Q: What does r2SCAN meta-GGA give for V_O with NH added, near the amorphous La2O3/amorphous SiO2 interface (at a depth of 1.8 Å in amorphous La2O3 from interface 1) (remark: one site in one model; the glass itself may hold the carrier; the passivant doesn't stay bonded at the defect; its depth differs with its charge; the same calculation in HSE06 missed its lab check)?
A: The 0/-2 CTL referenced to the VBM of amorphous La2O3 is 3.21 eV.

Task: estimate the r2SCAN meta-GGA result for H_i point defect near the interface of a-La2O3 on a-HfO2 (6.3 Å inside a-La2O3 from interface 2, coordinated by 1 O (q = +1) or 4 La (q = -1)) (remark: one site in one model; its depth differs with its charge; the same calculation in HSE06 missed its lab check).
Answer: +1/-1 CTL referenced to the VBM of amorphous La2O3 2.39 eV